- ScSbSe3 in P21/m, +0.8% biaxial strain in the (001) plane: r²SCAN+D3(BJ) average volume per atom 26.4 A^3/atom